Relaxed structures from a DFT study of interstitial Si near the interface of HfO2/SiO2 on Si(001)

They can include metastable forms and reference structures, such as a clean host or a free molecule. Learned potentials proposed many of the starting structures, and made any amorphous part.

A periodic cell (H4Hf33O130Si123), relaxed in r2SCAN:
290
Lattice="10.8885 0 0 0 10.8885 0 1.0762 -0.3654 37.9438" pbc="T T T"
O 2.865 2.708 0.125
O 8.326 8.091 0.202
Si 4.034 3.843 0.283
Si 9.463 9.253 0.274
Si 1.593 1.721 0.394
Si 2.001 7.022 0.364
Si 4.106 9.358 0.405
Si 7.206 6.951 0.5
Si 7.512 1.784 0.552
Si 9.185 3.557 0.593
Si 0.245 8.121 1.537
Si 2.824 0.026 1.589
Si 5.675 2.757 1.641
Si 8.475 0.001 1.707
Si 3.022 5.438 1.715
Si 5.632 8.169 1.738
Si 0.103 2.737 1.841
Si 8.311 5.357 1.792
Si 4.272 1.345 2.957
Si 9.79 6.761 2.989
Si 1.537 9.501 2.985
Si 7.034 9.544 3.04
Si 1.562 4.124 3.063
Si 4.344 6.772 3.12
Si 9.786 1.265 3.182
Si 6.931 4.07 3.151
Si 5.626 -0.008 4.372
Si 2.93 2.699 4.362
Si 8.351 2.669 4.432
Si 0.214 5.451 4.433
Si 8.405 8.13 4.357
Si 2.914 8.154 4.376
Si 5.645 5.429 4.523
Si 0.257 10.799 4.479
Si 1.609 1.329 5.775
Si 6.983 1.319 5.771
Si 4.254 4.037 5.789
Si 9.736 4.048 5.767
Si 1.572 6.803 5.772
Si 7.061 6.794 5.792
Si 4.288 9.501 5.754
Si 9.739 9.455 5.783
Si 8.362 -0.053 7.102
Si 2.951 -0.03 7.149
Si 0.216 2.679 7.122
Si 5.637 2.682 7.127
Si 2.911 5.423 7.123
Si 5.663 8.143 7.127
Si 8.392 5.402 7.152
Si 0.206 8.11 7.151
Si 4.317 1.327 8.513
Si 9.72 1.305 8.465
Si 7.001 4.029 8.486
Si 1.566 4.061 8.482
Si 4.298 6.755 8.481
Si 9.747 6.753 8.526
Si 1.573 9.474 8.487
Si 7.032 9.491 8.496
Si 11.057 -0.082 9.819
Si 8.347 2.647 9.838
Si 2.957 2.726 9.829
Si 2.95 8.121 9.844
Si 5.694 -0.033 9.857
Si 5.649 5.387 9.852
Si 11.097 5.382 9.874
Si 8.37 8.115 9.87
Si 1.565 1.315 11.063
Si 9.687 4.015 11.184
Si 6.995 6.746 11.217
Si 1.587 6.756 11.206
Si 4.355 9.474 11.184
Si 7.03 1.296 11.276
Si 4.322 4.042 11.266
Si 9.711 9.469 11.259
Si 2.968 0.018 12.393
Si 11.059 2.582 12.424
Si 2.963 5.447 12.594
Si 8.34 5.379 12.57
Si 5.68 8.114 12.615
Si 11.112 8.1 12.574
Si 8.331 -0.107 12.683
Si 5.682 2.661 12.653
Si 1.531 3.964 13.697
Si 1.678 9.531 13.739
Si 4.284 1.24 13.924
Si 9.791 1.241 13.922
Si 9.737 6.728 13.923
Si 7.024 4.035 14.038
Si 4.259 6.846 14.03
Si 7.003 9.412 14.136
Si 2.624 2.44 15.056
Si 10.942 5.093 15.069
Si 0.565 0.1 15.161
Si 8.738 2.867 15.205
Si 3.296 8.7 15.209
Si 5.104 10.33 15.232
Si 5.848 5.688 15.295
Si 8.234 7.768 15.428
O 1.567 1.315 15.602
O 9.863 3.981 15.688
O 7.051 6.693 15.756
H 0.87 5.721 16.131
O 3.049 3.257 16.396
O 8.207 2.07 16.537
H 5.38 -0.127 16.632
O 11.211 10.162 16.561
O 5.09 5.326 16.693
O 2.515 8.579 16.676
O 8.919 8.032 16.906
Si 1.298 9.267 17.525
O 6.438 3.432 17.814
Si 2.574 3.295 17.942
O 10.011 5.796 17.863
Si 7.821 2.609 18.015
O 1.04 3.873 18.056
Si 5.3 4.549 18.083
Si 9.804 7.387 18.11
O 11.248 8.111 18.16
O 2.645 1.809 18.545
O 9.166 3.398 18.538
O 3.817 4.127 18.625
Si 10.469 4.41 18.589
O 1.956 10.163 18.698
O 7.372 1.439 19.015
O 6.007 5.467 19.221
Si 2.032 0.677 19.51
O 9.043 7.555 19.561
O 11.398 1.169 19.84
O 10.703 4.753 20.145
O 6.577 10.055 20.205
Si 7.443 0.54 20.356
O 9.039 0.23 20.498
Si 6.373 5.224 20.764
O 2.886 0.565 20.869
Si 10.343 0.994 21.025
Si 9.425 7.915 21.09
O 10.602 8.935 21.206
O 7.831 4.712 21.253
O 5.298 4.193 21.417
O 6.358 6.722 21.413
Hf 5.933 8.839 21.608
O 7.013 1.281 21.718
O 3.277 5.8 21.679
O 4.036 8.282 21.695
O 10.028 2.42 21.808
Hf 9.791 4.44 21.795
O 8.061 8.488 21.978
O 9.539 6.595 22.099
O 2.911 3.159 22.167
Si 3.912 4.405 22.192
O 10.976 0.271 22.331
O 1.471 7.587 22.297
Si 2.997 7.239 22.363
O 5.18 10.415 22.715
Hf 3.221 0.996 22.765
Hf 11.462 9.245 23.047
O 11.315 4.738 23.11
Hf 7.592 6.507 23.125
O 2.535 9.975 23.333
Si 8.678 9.339 23.531
Hf 6.718 0.768 23.624
O 1.618 1.824 23.665
O 4.903 1.949 23.681
O 3.859 4.658 23.849
O 6.442 5.031 23.804
O 5.869 7.717 23.762
Hf 10.477 1.582 23.943
O 8.863 4.966 23.938
O 8.458 2.085 24.002
O 3.379 7.304 24.051
Hf 1.908 3.799 24.152
Hf 4.314 9.316 24.273
O 8.479 7.818 24.536
Hf 10.529 6.1 24.604
O 11.425 7.915 24.73
O 10.801 -0.115 24.856
Hf 5.038 6.033 24.936
Hf 7.517 3.65 24.999
O 6.025 10.183 25.111
O 3.61 0.353 25.161
O 11.047 3.09 25.25
O 1.377 5.526 25.404
O 6.655 1.704 25.573
Hf 4.574 2.228 25.689
O 2.743 3.041 25.89
O 5.605 4.075 25.931
Hf 2.121 7.383 26.043
O 6.672 6.405 26.239
O 3.686 8.788 26.161
O 9.698 6.174 26.408
O 3.747 6.069 26.477
O 8.595 9.884 26.452
Hf 8.262 7.718 26.721
Hf 10.521 10.516 26.833
Hf 6.778 -0.156 26.872
O 8.011 3.855 26.887
O 1.28 9.204 26.936
O 1.476 0.855 27.015
Hf 3.016 10.543 27.003
O 9.938 1.552 27.106
Hf 0.942 2.785 27.154
O 4.748 0.951 27.376
O 6.601 8.851 27.625
Hf 6.498 5.001 27.822
O 9.962 8.042 27.96
O 10.406 4.065 28.142
O 1.865 6.908 28.061
O 7.29 1.258 28.247
O 2.264 3.82 28.317
Hf 8.896 2.629 28.411
O 4.903 3.764 28.438
O 8.015 6.286 28.45
Hf 3.366 5.515 28.474
Hf 9.949 5.99 28.668
O 5.211 6.448 28.811
O 10.587 10.4 28.923
Hf 11.7 8.604 29.012
O 2.748 9.746 28.964
Hf 5.6 2.014 29.191
O 0.867 1.978 29.398
O 7.286 3.604 29.396
Hf 5.796 8.341 29.419
O 5.436 10.487 29.612
O 3.743 1.56 29.886
O 10.996 7.026 30.101
Hf 2.349 3.016 30.208
O 9.249 1.976 30.298
O 2.901 5.168 30.367
O 7.385 8.164 30.43
Hf 3.677 10.415 30.547
Hf 10.88 0.566 30.62
O 9.521 4.733 30.718
O 4.448 8.517 30.93
O 11.74 9.427 30.929
O 5.835 2.599 31.228
Hf 7.911 3.33 31.4
O 1.943 0.917 31.599
O 1.046 3.756 31.653
Si 10.558 4.565 31.935
Si 7.688 8.453 31.988
O 3.485 3.437 32.078
O 7.066 5.015 32.088
Hf 11.132 7.929 32.168
O 9.849 0.182 32.298
O 2.38 7.275 32.257
O 9.149 7.914 32.286
O 7.432 10.02 32.273
Hf 2.492 5.245 32.447
Si 4.821 2.664 32.51
O 7.759 1.778 32.627
O 11.216 5.873 32.607
O 3.212 9.891 32.701
O 6.481 7.663 32.833
Si 8.361 0.317 32.909
O 4.261 1.166 32.852
Si 2.742 0.529 32.983
O 9.741 3.646 33.043
O 4.709 5.997 32.954
Hf 4.038 8 32.985
Si 6.357 5.999 33.121
O 5.426 3.364 33.852
O 11.193 8.757 33.964
O 1.92 0.818 34.304
O 2.41 5.233 34.407
O 8.209 0.1 34.526
O 7.162 5.864 34.533
Si 9.965 3.47 34.706
O 3.386 7.645 34.836
O 11.489 2.913 35.051
O 8.773 2.536 35.236
O 3.468 2.581 35.322
O 9.625 4.94 35.272
O 9.239 7.49 35.263
Si 1.939 1.993 35.433
Si 5.094 2.837 35.377
Si 2.417 6.469 35.446
Si 10.738 8.157 35.383
Si 7.788 1.275 35.549
O 6.176 1.608 35.523
Si 8.471 6.08 35.483
O 11.8 6.993 35.748
O 5.422 3.831 36.628
O 10.793 9.235 36.628
O 1.849 1.29 36.891
O 2.849 5.873 36.898
O 8.148 0.796 37.04
O 7.858 5.984 36.984
H 5.838 9.558 37.138
H 10.742 3.616 37.207
O 4.104 7.853 37.876

A periodic cell (H4Hf33O130Si123, charge +1, net moment 1 μB), relaxed in r2SCAN:
290
Lattice="10.8885 0 0 0 10.8885 0 1.0762 -0.3654 37.9438" pbc="T T T"
O 2.862 2.727 0.104
O 8.326 8.108 0.175
Si 4.033 3.859 0.288
Si 9.461 9.271 0.275
Si 1.596 1.737 0.4
Si 2.003 7.046 0.377
Si 4.104 9.38 0.406
Si 7.207 6.972 0.499
Si 7.511 1.805 0.568
Si 9.183 3.578 0.596
Si 0.243 8.144 1.542
Si 2.826 0.047 1.595
Si 5.672 2.779 1.649
Si 8.477 0.019 1.711
Si 3.025 5.458 1.719
Si 5.633 8.191 1.735
Si 0.105 2.761 1.84
Si 8.312 5.381 1.792
Si 4.27 1.369 2.965
Si 9.787 6.786 2.994
Si 1.535 9.527 2.991
Si 7.033 9.565 3.043
Si 1.56 4.148 3.066
Si 4.346 6.797 3.122
Si 9.787 1.289 3.184
Si 6.93 4.097 3.154
Si 5.626 0.017 4.377
Si 2.928 2.726 4.369
Si 8.351 2.695 4.433
Si 0.214 5.478 4.436
Si 2.914 8.18 4.379
Si 8.403 8.156 4.362
Si 5.645 5.457 4.529
Si 0.257 10.827 4.485
Si 6.982 1.349 5.774
Si 1.608 1.358 5.782
Si 4.252 4.066 5.794
Si 9.735 4.077 5.77
Si 1.571 6.832 5.775
Si 7.059 6.824 5.799
Si 4.286 9.529 5.758
Si 9.736 9.484 5.788
Si 8.36 -0.022 7.106
Si 0.214 2.711 7.127
Si 5.636 2.713 7.131
Si 2.909 5.453 7.128
Si 5.662 8.174 7.132
Si 2.95 0.001 7.154
Si 8.392 5.433 7.157
Si 0.205 8.141 7.156
Si 9.717 1.338 8.469
Si 4.316 1.36 8.518
Si 1.562 4.095 8.489
Si 7 4.062 8.491
Si 4.295 6.787 8.485
Si 9.745 6.787 8.531
Si 1.57 9.507 8.492
Si 7.028 9.527 8.501
Si 11.055 -0.046 9.823
Si 8.347 2.681 9.844
Si 2.954 2.76 9.834
Si 2.949 8.155 9.848
Si 5.692 0.003 9.865
Si 5.647 5.421 9.855
Si 11.095 5.418 9.882
Si 8.367 8.152 9.874
Si 1.562 1.351 11.069
Si 9.683 4.051 11.193
Si 1.585 6.795 11.212
Si 6.989 6.786 11.218
Si 4.35 9.509 11.19
Si 7.028 1.335 11.283
Si 4.319 4.078 11.27
Si 9.707 9.509 11.263
Si 2.962 0.052 12.401
Si 11.061 2.621 12.432
Si 8.332 5.421 12.572
Si 2.962 5.485 12.599
Si 11.11 8.144 12.577
Si 5.677 8.154 12.621
Si 8.33 -0.066 12.691
Si 5.678 2.7 12.658
Si 1.534 4.003 13.707
Si 1.666 9.574 13.755
Si 4.282 1.274 13.926
Si 9.788 1.288 13.931
Si 9.734 6.77 13.918
Si 7.009 4.086 14.043
Si 4.25 6.89 14.037
Si 7 9.453 14.143
Si 2.63 2.476 15.06
Si 10.942 5.142 15.066
Si 0.561 0.151 15.178
Si 8.734 2.93 15.192
Si 3.283 8.739 15.222
Si 5.097 10.366 15.241
Si 5.838 5.744 15.31
Si 8.236 7.807 15.424
O 1.569 1.362 15.624
O 9.856 4.04 15.695
O 7.053 6.737 15.771
H 0.859 5.771 16.137
O 3.079 3.279 16.408
O 8.191 2.149 16.532
H 5.371 -0.087 16.642
O 11.214 10.223 16.592
O 5.079 5.425 16.728
O 2.501 8.612 16.698
O 8.932 8.061 16.905
Si 1.292 9.314 17.543
O 6.508 3.6 17.85
Si 2.609 3.321 17.95
O 10.055 5.851 17.922
Si 7.853 2.716 18.003
O 1.082 3.91 18.087
Si 5.302 4.643 18.11
Si 9.797 7.44 18.128
O 11.226 8.191 18.22
O 9.23 3.43 18.533
O 2.693 1.841 18.578
O 3.838 4.155 18.643
Si 10.514 4.451 18.605
O 1.974 10.192 18.73
O 7.368 1.56 19.006
O 5.912 5.552 19.317
Si 2.092 0.702 19.534
O 8.972 7.601 19.553
O 0.598 1.221 19.936
O 6.622 10.103 19.966
Si 7.505 0.563 20.248
O 10.725 4.752 20.187
O 9.106 0.265 20.362
Si 6.358 5.152 20.814
O 2.959 0.547 20.894
Si 10.361 0.995 21.035
O 7.826 4.553 21.111
Si 9.238 7.939 21.113
Hf 5.987 8.787 21.254
O 10.458 8.9 21.305
O 5.294 4.083 21.453
O 6.33 6.618 21.542
O 7.118 1.186 21.686
O 3.3 5.716 21.67
Hf 9.725 4.468 21.77
O 10.036 2.405 21.866
O 4.125 8.227 21.854
O 7.875 8.497 21.91
O 9.387 6.596 22.099
O 1.532 7.575 22.126
O 2.84 3.119 22.207
Si 3.907 4.319 22.212
Si 3.026 7.148 22.348
O 10.901 0.218 22.368
O 5.53 10.169 22.624
Hf 3.114 1.015 22.804
Hf 11.537 9.153 22.963
O 11.24 4.751 23.158
O 2.547 9.922 23.245
Hf 7.548 6.655 23.271
Hf 6.744 0.753 23.572
O 4.91 1.848 23.589
O 1.505 1.793 23.691
O 6.433 5.026 23.79
Hf 10.363 1.597 23.913
O 3.841 4.557 23.873
O 8.405 2.209 23.961
O 8.806 5.061 24.038
O 3.343 7.185 24.029
O 5.869 7.621 24.043
Hf 4.399 9.177 24.092
Hf 1.834 3.789 24.172
Si 8.9 9.68 24.398
O 11.474 7.865 24.631
Hf 10.49 6.08 24.674
O 8.633 7.847 24.715
O 10.461 10.627 24.823
O 3.55 0.367 25.046
Hf 7.492 3.702 25.024
Hf 5.018 5.931 24.971
O 5.975 10.175 25.061
O 10.983 3.055 25.272
O 1.368 5.482 25.435
O 6.638 1.681 25.542
Hf 4.557 2.188 25.611
O 2.713 2.974 25.881
O 5.57 4.022 25.944
Hf 2.139 7.343 26.017
O 3.667 8.778 26.021
O 8.588 9.825 26.227
O 6.727 6.288 26.283
O 3.738 6.057 26.502
O 9.774 6.139 26.531
Hf 6.653 -0.134 26.834
Hf 8.251 7.632 26.823
O 1.391 0.778 26.875
O 7.994 3.817 26.932
O 1.252 9.156 26.881
Hf 2.987 10.494 26.868
Hf 10.518 10.477 26.946
O 9.902 1.496 27.117
Hf 0.934 2.743 27.169
O 4.735 0.87 27.287
O 6.654 8.872 27.625
Hf 6.51 4.951 27.901
O 9.931 8.1 27.995
O 1.888 6.915 28.059
O 7.275 1.213 28.23
O 10.407 4.004 28.169
O 2.261 3.817 28.297
Hf 8.883 2.588 28.425
O 4.906 3.735 28.493
Hf 3.374 5.507 28.493
O 8.036 6.237 28.523
Hf 9.972 5.923 28.725
O 5.225 6.448 28.812
O 2.749 9.751 28.869
Hf 0.841 8.561 29.011
O 10.584 10.388 28.958
Hf 5.608 1.969 29.242
O 0.917 1.924 29.344
O 7.297 3.553 29.43
Hf 5.785 8.359 29.419
O 5.412 10.502 29.599
O 3.736 1.543 29.866
O 11.039 6.999 30.093
Hf 2.36 3.016 30.198
O 9.293 1.959 30.308
O 2.88 5.162 30.365
O 7.376 8.183 30.415
Hf 3.615 10.396 30.509
Hf 10.908 0.566 30.652
O 9.548 4.729 30.706
O 4.416 8.517 30.892
O 0.925 9.409 30.909
O 5.854 2.556 31.245
Hf 7.936 3.31 31.438
O 1.957 0.914 31.594
O 1.052 3.723 31.644
Si 10.578 4.553 31.936
O 3.51 3.432 32.048
Si 7.709 8.434 31.977
O 7.066 4.993 32.078
O 9.176 7.887 32.231
Hf 11.166 7.921 32.182
O 9.876 0.152 32.307
O 2.397 7.261 32.258
O 7.464 9.996 32.287
Si 4.83 2.651 32.524
Hf 2.519 5.233 32.468
O 7.79 1.747 32.626
O 11.242 5.861 32.598
O 3.213 9.884 32.679
O 6.492 7.643 32.806
Si 8.388 0.289 32.935
O 4.266 1.16 32.866
O 4.713 5.99 32.939
Si 2.755 0.521 32.989
O 9.736 3.646 33.031
Hf 4.05 7.999 32.992
Si 6.363 5.982 33.117
O 5.434 3.367 33.852
O 11.188 8.764 33.953
O 1.919 0.812 34.298
O 2.425 5.235 34.415
O 8.226 0.091 34.545
O 7.17 5.858 34.521
Si 9.968 3.469 34.711
O 3.395 7.645 34.822
O 11.495 2.912 35.029
O 8.77 2.535 35.216
O 9.241 7.494 35.235
O 3.471 2.579 35.3
O 9.63 4.944 35.254
Si 1.943 1.989 35.434
Si 5.098 2.836 35.385
Si 10.735 8.167 35.384
O 6.18 1.603 35.507
Si 8.475 6.084 35.483
Si 2.422 6.475 35.457
Si 7.791 1.275 35.562
O 11.801 6.998 35.718
O 5.428 3.836 36.623
O 10.798 9.244 36.618
O 1.852 1.294 36.888
O 2.848 5.894 36.905
O 8.151 0.815 37.05
O 7.863 5.996 36.977
H 5.829 9.581 37.134
H 10.726 3.624 37.198
O 4.1 7.876 37.867

A periodic cell (H4Hf33O130Si123, charge +1, net moment 1 μB), relaxed in r2SCAN:
290
Lattice="10.8885 0 0 0 10.8885 0 1.0762 -0.3654 37.9438" pbc="T T T"
O 2.858 2.718 0.101
O 8.322 8.098 0.182
Si 4.029 3.85 0.282
Si 9.457 9.261 0.279
Si 1.59 1.73 0.392
Si 1.996 7.034 0.376
Si 4.098 9.367 0.402
Si 7.203 6.961 0.499
Si 7.508 1.794 0.557
Si 9.179 3.568 0.591
Si 0.239 8.132 1.543
Si 2.819 0.037 1.588
Si 5.668 2.767 1.641
Si 8.469 0.01 1.709
Si 3.02 5.446 1.716
Si 5.627 8.18 1.734
Si 0.1 2.75 1.836
Si 8.307 5.369 1.79
Si 4.265 1.357 2.958
Si 9.783 6.773 2.993
Si 1.531 9.516 2.988
Si 7.027 9.554 3.04
Si 1.556 4.136 3.063
Si 6.925 4.083 3.149
Si 4.34 6.784 3.12
Si 9.782 1.278 3.18
Si 5.62 0.005 4.373
Si 2.923 2.712 4.364
Si 8.346 2.683 4.43
Si 0.209 5.465 4.434
Si 8.398 8.144 4.359
Si 2.909 8.168 4.376
Si 5.641 5.443 4.524
Si 0.252 10.815 4.481
Si 1.603 1.345 5.778
Si 6.978 1.335 5.77
Si 4.248 4.052 5.79
Si 9.73 4.063 5.768
Si 1.567 6.819 5.772
Si 7.054 6.809 5.795
Si 4.281 9.516 5.755
Si 9.732 9.471 5.784
Si 8.356 -0.036 7.103
Si 0.209 2.696 7.123
Si 5.631 2.699 7.127
Si 2.905 5.44 7.124
Si 5.657 8.16 7.129
Si 2.945 -0.013 7.151
Si 8.387 5.419 7.154
Si 11.088 8.128 7.152
Si 4.311 1.345 8.514
Si 9.713 1.324 8.466
Si 6.995 4.048 8.488
Si 1.56 4.08 8.483
Si 4.291 6.773 8.483
Si 9.741 6.772 8.527
Si 1.565 9.493 8.49
Si 7.025 9.511 8.496
Si 11.05 -0.061 9.822
Si 2.95 2.745 9.83
Si 8.341 2.667 9.841
Si 2.943 8.14 9.847
Si 5.688 -0.014 9.859
Si 5.642 5.406 9.853
Si 11.093 5.403 9.875
Si 8.363 8.137 9.871
Si 1.558 1.336 11.067
Si 9.682 4.038 11.185
Si 1.579 6.778 11.21
Si 6.986 6.77 11.216
Si 4.347 9.494 11.187
Si 7.024 1.316 11.278
Si 4.314 4.062 11.267
Si 9.703 9.492 11.262
Si 2.96 0.039 12.397
Si 11.055 2.607 12.427
Si 8.336 5.407 12.566
Si 2.956 5.467 12.597
Si 5.673 8.137 12.617
Si 11.104 8.125 12.576
Si 8.325 -0.083 12.689
Si 5.674 2.681 12.653
Si 1.524 3.988 13.707
Si 1.668 9.555 13.746
Si 4.277 1.261 13.927
Si 9.786 1.27 13.927
Si 9.728 6.756 13.926
Si 7.018 4.062 14.028
Si 4.25 6.868 14.033
Si 6.992 9.437 14.141
Si 2.619 2.46 15.058
Si 10.932 5.123 15.072
Si 0.559 0.129 15.166
Si 8.733 2.906 15.197
Si 3.282 8.717 15.214
Si 5.09 10.35 15.239
Si 5.847 5.711 15.288
Si 8.221 7.793 15.43
O 1.564 1.339 15.622
O 9.85 4.019 15.708
O 7.045 6.714 15.773
H 0.844 5.753 16.147
O 3.054 3.273 16.404
O 8.188 2.116 16.533
H 5.364 -0.108 16.642
O 11.202 10.193 16.575
O 5.097 5.333 16.693
O 2.494 8.586 16.686
O 8.901 8.058 16.922
Si 1.287 9.292 17.526
Si 2.577 3.322 17.943
O 6.439 3.456 17.888
O 10 5.839 17.927
Si 7.83 2.638 18.014
O 1.042 3.9 18.067
Si 5.292 4.576 18.087
Si 9.784 7.434 18.127
O 11.221 8.166 18.207
O 9.178 3.416 18.55
O 2.657 1.842 18.57
O 3.81 4.158 18.637
Si 10.473 4.433 18.596
O 1.964 10.181 18.706
O 7.41 1.442 19.005
O 5.974 5.513 19.238
Si 2.053 0.692 19.509
O 9.002 7.628 19.587
O 11.428 1.185 19.879
O 6.615 10.027 20.112
O 10.715 4.743 20.168
Si 7.479 0.517 20.311
O 9.072 0.207 20.491
Si 6.391 5.187 20.75
O 2.917 0.555 20.872
Si 10.36 0.983 21.041
Si 9.357 7.918 21.125
O 7.835 4.616 21.197
O 5.297 4.182 21.418
O 6.43 6.689 21.425
Hf 5.903 8.775 21.432
O 10.516 8.93 21.362
O 4.037 8.212 21.598
O 7.041 1.211 21.7
O 3.242 5.752 21.668
O 10.034 2.396 21.85
Hf 9.776 4.421 21.785
O 9.445 6.581 22.095
O 8.011 8.551 22.079
O 2.906 3.127 22.171
Si 3.907 4.377 22.183
O 1.49 7.607 22.247
Si 3.002 7.204 22.329
O 10.984 0.248 22.353
O 5.345 10.264 22.677
Hf 3.197 1.014 22.76
O 11.302 4.741 23.117
Hf 0.671 9.242 23.083
Hf 7.557 6.492 23.186
O 2.596 9.937 23.282
Hf 6.706 0.782 23.61
O 4.925 1.895 23.639
Si 8.595 9.329 23.627
O 1.608 1.8 23.675
O 3.854 4.623 23.842
O 6.434 4.975 23.79
O 5.873 7.645 23.819
Hf 10.462 1.555 23.959
O 8.449 2.069 24.006
O 8.852 4.968 23.971
O 3.389 7.282 24.009
Hf 1.892 3.788 24.154
Hf 4.381 9.268 24.255
Hf 10.53 6.069 24.628
O 8.52 7.853 24.55
O 11.431 7.892 24.698
O 10.782 -0.19 24.83
Hf 5.034 5.976 24.948
Hf 7.519 3.637 25.018
O 3.641 0.32 25.12
O 6.084 10.158 25.078
O 11.046 3.072 25.248
O 1.387 5.505 25.411
O 6.643 1.689 25.568
Hf 4.573 2.198 25.689
O 2.748 3.016 25.877
O 5.599 4.046 25.932
Hf 2.138 7.359 26.05
O 3.702 8.766 26.13
O 6.712 6.357 26.223
O 9.709 6.169 26.423
O 3.749 6.055 26.474
O 8.602 9.862 26.478
Hf 8.275 7.69 26.788
Hf 10.53 10.499 26.846
Hf 6.783 -0.175 26.881
O 8.018 3.835 26.898
O 1.284 9.172 26.918
O 1.481 0.827 26.963
Hf 3.019 10.512 26.984
O 9.941 1.532 27.085
Hf 0.953 2.764 27.168
O 4.744 0.922 27.354
O 6.583 8.833 27.615
Hf 6.514 4.977 27.845
O 9.963 8.013 28.001
O 10.414 4.045 28.142
O 1.896 6.904 28.06
O 7.297 1.238 28.241
O 2.279 3.806 28.307
Hf 8.908 2.604 28.418
O 4.917 3.746 28.444
Hf 3.384 5.497 28.49
O 8.021 6.276 28.467
Hf 9.956 5.952 28.731
O 5.227 6.434 28.804
O 2.76 9.745 28.94
O 10.606 10.383 28.914
Hf 0.83 8.579 29.02
Hf 5.609 1.992 29.211
O 0.883 1.956 29.364
O 7.307 3.588 29.396
Hf 5.788 8.337 29.428
O 5.442 10.493 29.61
O 3.745 1.553 29.873
O 11.042 6.997 30.107
Hf 2.351 3.007 30.211
O 9.275 1.972 30.297
O 2.905 5.153 30.364
O 7.387 8.166 30.416
Hf 3.673 10.412 30.546
Hf 10.895 0.551 30.624
O 9.538 4.748 30.698
O 4.438 8.514 30.916
O 11.757 9.414 30.922
O 5.841 2.593 31.224
Hf 7.922 3.321 31.417
O 1.946 0.914 31.585
O 1.044 3.747 31.642
Si 10.565 4.567 31.932
Si 7.7 8.437 31.981
O 3.487 3.426 32.069
O 7.066 5.006 32.075
Hf 11.15 7.925 32.19
O 9.856 0.166 32.286
O 2.39 7.264 32.258
O 9.164 7.891 32.254
O 7.447 10.002 32.271
Si 4.824 2.654 32.51
Hf 2.504 5.237 32.465
O 7.765 1.756 32.606
O 11.226 5.867 32.611
O 3.204 9.883 32.686
O 4.264 1.149 32.825
O 6.485 7.649 32.814
Si 8.37 0.3 32.913
O 4.709 5.99 32.945
Si 2.742 0.523 32.979
O 9.725 3.649 33.02
Hf 4.042 7.995 33
Si 6.359 5.987 33.118
O 5.43 3.356 33.844
O 11.185 8.768 33.964
O 1.915 0.817 34.291
O 2.417 5.232 34.412
O 8.215 0.096 34.525
O 7.163 5.857 34.523
Si 9.959 3.469 34.698
O 3.386 7.641 34.832
O 11.486 2.912 35.021
O 8.762 2.536 35.207
O 9.625 4.943 35.25
O 9.235 7.493 35.244
O 3.466 2.577 35.294
Si 1.936 1.993 35.426
Si 5.093 2.832 35.378
Si 10.73 8.164 35.389
O 6.174 1.599 35.507
Si 8.47 6.081 35.482
Si 2.413 6.469 35.458
Si 7.786 1.273 35.55
O 11.793 6.993 35.724
O 5.421 3.832 36.618
O 10.793 9.239 36.626
O 1.844 1.297 36.881
O 2.838 5.881 36.906
O 8.153 0.808 37.036
O 7.86 5.986 36.978
H 5.825 9.566 37.13
H 10.724 3.618 37.195
O 4.095 7.862 37.867
